Task: estimate the DFT (r2SCAN) result for osmium monosilicide (space group #221).
Answer: Fermi-level density of states D(EF) of the bulk crystal 0.127 states/(eV atom)